Computed values

monoclinic BaSiO₃ (#15) | r²SCAN | shear modulus 34 GPa | Young's modulus 87 GPa
orthorhombic Cr₃N (#20) | r²SCAN | shear modulus 100 GPa | Young's modulus 237 GPa
tetragonal AlRu₄Ge₃ (#123) | r²SCAN | shear modulus 65 GPa | Young's modulus 179 GPa
orthorhombic Zr₃ScN₄ (#65) | r²SCAN | shear modulus 168 GPa | Young's modulus 412 GPa